DFT results

[DFT (r2SCAN)] Rh6B2P in C2/m: absorption cross section per unit volume of a small sphere in water from 400 to 700 nm = 18 μm²/μm³, absorption cross section per unit volume of a small sphere in water from 700 to 1350 nm = 4.4 μm²/μm³
[DFT (r2SCAN)] AcH2F in P6_3/mmc, no. 194: effective mass of conduction electrons within the a–b plane = 1.9 m0, me*[001] = 1.0 m0
[r²SCAN+rVV10] Sr2PaScSb4 in P2/m, no. 10: number of electrons in occupied 6d states per Pa atom = 3.0, number of electrons in occupied 5f states per Pa atom = 1.6, mean energy of the filled protactinium 5f states measured from the valence band edge = -0.85 eV, number of electrons in occupied 3d states per Sc atom = 1.7, mean energy of the filled scandium 3d states measured from the valence band edge = -1.48 eV, number of electrons in occupied 5s states per Sb atom = 1.6
[r²SCAN+rVV10] C14H9IN2 in P-1, no. 2: stiffness coefficient c44 = 9.1 GPa, stiffness coefficient c55 = 4.9 GPa, stiffness coefficient c66 = 3.4 GPa, stiffness coefficient c14 = 0.6 GPa, stiffness coefficient c15 = 0.0 GPa, stiffness coefficient c16 = 0.0 GPa
[r²SCAN+rVV10] SrGeS3 in C2/m, no. 12: G = 20.5 GPa, E = 52.8 GPa, negative ratio of transverse to axial strain = 0.29, ρ = 3.54 g/cm3, incompressibility K = 39.3 GPa, A^U = 0.91
[DFT (r2SCAN)] K2CdSnBr6 in R3, no. 146: r2SCAN Eg w/o SOC = 2.10 eV
[DFT (r2SCAN)] SrCa2Rh in Cmcm, no. 63: ħω_p = 2.99 eV, RMS Fermi velocity = 4.35 ×10⁵ m/s, ρλ = 24.9 ×10⁻¹⁶ Ω m², smallest principal plasma frequency = 2.87 eV, highest plasma frequency ωp in any direction = 3.14 eV, figure of merit ρλ along the optimal transport axis = 23.0 ×10⁻¹⁶ Ω m²
[r²SCAN+U+rVV10] C4H20MnN4O18V6 in P-1, no. 2: number of electrons in occupied 3d states per V atom = 2.9, mean energy of the filled vanadium 3d states measured from the valence band edge = -4.13 eV, number of electrons in occupied 2p states per C atom = 2.9, mean energy of the filled carbon 2p states measured from the valence band edge = -5.79 eV, number of electrons in occupied 2p states per O atom = 4.8, mean energy of the filled oxygen 2p states measured from the valence band edge = -3.20 eV
[DFT (r2SCAN)] Ag4Zn8Ge in Pmm2, no. 25: optical dielectric constant (real part, 633 nm) = -20, imaginary permittivity ε″ at 633 nm = 20
[DFT (r2SCAN)] Ba2Cu5Al5 in Amm2, no. 38: G = 41.3 GPa, E = 104 GPa, negative ratio of transverse to axial strain = 0.25, ρ = 5.27 g/cm3, incompressibility K = 70.1 GPa, A^U = 0.40
[DFT (r2SCAN)] WRh2Zn in P4/mmm, no. 123: interband part of Im ε(ω) at a photon energy of 3 eV = 20, interband part of Im ε(ω) at a photon energy of 5 eV = 11
[DFT (r2SCAN)] TmNi4Au in F-43m, no. 216: interband part of Im ε(ω) at a photon energy of 3 eV = 7.7, interband part of Im ε(ω) at a photon energy of 5 eV = 6.3